{"formula": "tetragonal PTa", "sg": "I4₁md", "case": "under biaxial strain of -1.5% in the (100) plane", "xc": "SCAN", "volume [Å³/atom]": 15.2}